First-principles data

Calculations on ordered In0.5Ga0.5P (space group P3m1, no. 156) (ε_[0001] = +0.8%, uniaxial) with DFT-LDA yield a lattice parameter a of 3.948 Å, a length of lattice vector c of 13.20 Å, a crystallographic density Dx of 4.594 g/cc, an avg. NN distance rNN of 2.407 Å, a minimum first-shell coordination distance d_min of P of 2.347 Å and a longest P bond length in the first coordination shell of 2.537 Å.